First-principles data

Task: estimate the AM05 result for AlN (P6<sub>3</sub>/mmc) (started as NiAs type).
Answer: energy relative to the wurtzite structure 243.8 meV/atom